Relaxed structures from a DFT study of C on N's site next to Li on Al's site in AlN (P63mc)

They can include metastable forms, forms that only their symmetry keeps from distorting, and reference structures, such as a clean host or a free molecule. Many lattices were held, and may come from another functional. Learned potentials proposed many of the starting structures, and made any amorphous part.

A supercell with the defect (79 Al, 1 C, 1 Li and 79 N atoms, charge -2, net moment 1 μB), relaxed in HSE06:
160
Lattice="-12.4285 0 0 6.2142 -5.3817 9.9579 -1.5536 13.4542 0" pbc="T T T"
Al -12.428 1.803 0.011
Al -9.322 1.801 0.012
Al -6.216 1.797 0.002
Al -7.776 4.489 0.011
Al -4.661 4.486 0.005
Al -1.546 4.488 0.009
Al -6.222 7.168 0.011
Al -3.1 7.169 0.011
Al -10.875 9.858 0.008
Al -7.776 9.859 0.009
Al -1.545 9.86 0.01
Al -12.428 12.558 0.005
Al -9.322 12.555 0.003
Al -10.874 4.484 0.051
Al -12.429 7.176 0.05
Al -9.321 7.176 0.05
N -10.874 -0.895 1.904
N -7.763 -0.9 1.902
N -4.655 -0.89 1.886
N -1.565 -0.897 1.886
N -9.303 1.767 1.904
N -6.212 1.792 1.901
N -3.11 1.796 1.898
N -0.017 1.767 1.904
N -10.874 4.345 1.875
N -7.762 4.478 1.906
N -4.661 4.477 1.904
N -1.559 4.479 1.905
N -9.205 7.243 1.875
N -6.192 7.168 1.903
N -3.129 7.17 1.904
N -0.115 7.245 1.875
N -10.874 9.874 1.904
N -7.753 9.892 1.902
N -4.662 9.867 1.889
N -1.566 9.894 1.903
Li -10.875 6.278 2.379
Al -10.874 0.904 2.487
Al -7.763 0.89 2.492
Al -4.658 0.899 2.482
Al -1.561 0.891 2.484
Al -9.341 3.59 2.489
Al -6.22 3.59 2.494
Al -3.101 3.591 2.493
Al 0.02 3.59 2.488
Al -7.784 6.293 2.488
Al -4.661 6.276 2.494
Al -1.537 6.294 2.487
Al -9.314 8.951 2.486
Al -6.218 8.962 2.478
Al -3.103 8.965 2.478
Al -0.007 8.952 2.487
Al -10.874 11.654 2.491
Al -7.759 11.665 2.484
Al -4.663 11.656 2.476
Al -1.56 11.67 2.483
N -9.32 -1.793 4.393
N -6.2 -1.779 4.386
N -3.112 -1.793 4.381
N -0.012 -1.777 4.388
N -7.756 0.881 4.392
N -4.658 0.9 4.382
N -1.569 0.885 4.386
N 1.554 0.886 4.392
N -9.297 3.538 4.395
N -0.025 3.539 4.394
N -6.212 3.584 4.394
N -3.109 3.587 4.393
N -7.72 6.279 4.396
N -4.661 6.276 4.395
N -1.601 6.28 4.395
N -9.293 9.015 4.394
N -6.207 8.973 4.387
N -3.115 8.976 4.388
N -0.028 9.015 4.396
C 1.554 6.276 4.585
Al -7.763 -0.906 4.977
Al -4.656 -0.887 4.979
Al -1.563 -0.897 4.977
Al 1.553 -0.903 4.976
Al -9.311 1.773 4.979
Al -6.212 1.793 4.979
Al -3.109 1.797 4.979
Al -0.011 1.773 4.976
Al 1.554 4.422 4.964
Al -7.779 4.489 4.973
Al -4.661 4.485 4.978
Al -1.542 4.49 4.972
Al -9.271 7.205 4.962
Al -6.202 7.177 4.979
Al -3.12 7.178 4.978
Al -0.05 7.205 4.962
Al -7.754 9.883 4.974
Al -4.663 9.869 4.974
Al -1.566 9.884 4.975
Al 1.554 9.853 4.971
N -6.203 -3.578 6.878
N -3.108 -3.584 6.876
N -0.01 -3.577 6.881
N 3.108 -3.587 6.881
N -7.765 -0.902 6.874
N -4.657 -0.891 6.875
N -1.558 -0.899 6.873
N 1.552 -0.902 6.879
N -6.211 1.79 6.876
N -3.109 1.793 6.875
N -0.005 1.778 6.879
N 3.111 1.778 6.881
N 1.554 4.442 6.902
N -7.767 4.482 6.88
N -4.661 4.485 6.876
N -1.554 4.483 6.879
N -9.288 7.194 6.901
N -6.205 7.18 6.885
N -3.116 7.18 6.884
N -0.032 7.195 6.901
Al 1.554 6.276 7.39
Al -6.208 -1.789 7.474
Al -3.109 -1.791 7.474
Al -0.006 -1.789 7.473
Al 3.11 -1.795 7.468
Al -7.762 0.891 7.474
Al -4.659 0.899 7.493
Al -1.56 0.894 7.474
Al 1.553 0.894 7.472
Al -6.214 3.586 7.47
Al -3.108 3.587 7.47
Al -0.005 3.576 7.471
Al 3.112 3.576 7.472
Al -7.761 6.277 7.47
Al -4.661 6.276 7.474
Al -1.56 6.278 7.469
Al -6.213 8.972 7.473
Al -3.11 8.972 7.471
Al -0.006 8.976 7.467
Al 3.115 8.976 7.467
N 1.553 6.276 9.335
N -4.66 -4.482 9.372
N -1.554 -4.485 9.37
N 1.552 -4.476 9.37
N 4.661 -4.477 9.369
N -6.219 -1.794 9.358
N -3.101 -1.797 9.358
N -0.001 -1.792 9.371
N 3.106 -1.791 9.368
N -4.66 0.896 9.377
N -1.552 0.889 9.358
N 1.553 0.895 9.368
N 4.659 0.889 9.358
N -6.211 3.594 9.357
N -3.111 3.593 9.356
N -0.008 3.58 9.373
N 3.114 3.581 9.373
N -7.762 6.277 9.372
N -4.661 6.28 9.373
N -1.559 6.276 9.37
Al 1.553 4.484 9.939
Al 0.005 7.172 9.934
Al 3.102 7.172 9.936
Al 3.109 -3.583 9.957
